First-principles data

Within SevenNet-0+D3(BJ) (machine-learned potential), AsBiBrNa [R3m, rhombohedral] is found to have a softest optical mode frequency at q = 0 (negative if unstable) of 41.38 cm^-1.

Within DFT (PBE), GeNiPtSi [Pmn2_1, orthorhombic] is found to have a near-Fermi-level density of states (DOS, window half-width ≈ 0.2 eV) of 0.265 states/eV per atom.